Computed values

When an O atom (bonded to 2 Ga and 1 Zn; 3.14 Å from the defect) at an O vacancy (charge +2; the missing O was bonded to 3 Ga; nearest metals Ga at 1.9 Å, Ga at 2.1 Å, Ga at 2.4 Å, Ga at 3.3 Å and Ga at 3.3 Å) in amorphous oxide with a metal composition of In:Ga:Zn = 1:3:2 is calculated with LAK on r²SCAN geometries (remark: such values missed their lab check; a learned potential made the glass; includes a lasting rearrangement of the glass), the ¹⁷O quadrupolar coupling constant C_Q is 5.18 MHz.

We ran LAK on r²SCAN geometries on an O atom (neighbours Ga at 1.86 Å (which has 4 O), Ga at 1.98 Å (6 O), In at 2.19 Å (6 O); 2.5 Å from the defect) at interstitial H (charge -1; as H on metal; nearest metals In at 1.8 Å, Zn at 2.5 Å, Ga at 2.9 Å, In at 3.1 Å and Ga at 3.1 Å) in amorphous phase of InGaZnO4 (3 K/ps quench) (remark: such values missed their lab check; a learned potential made the glass; usually not the lowest form at this charge; includes a lasting rearrangement of the glass) and found that its ¹⁷O quadrupolar coupling constant C_Q is 5.16 MHz and its asymmetry ηQ of the quadrupole coupling tensor is 0.42.